[r²SCAN] EuZn2Sb2 [P-3m1]: modulus of elasticity in shear = 22 GPa, Young modulus = 57 GPa
[r2SCAN+rVV10] K2Ba2OTe2 [I4/mmm]: E_form = -1.90 eV atom⁻¹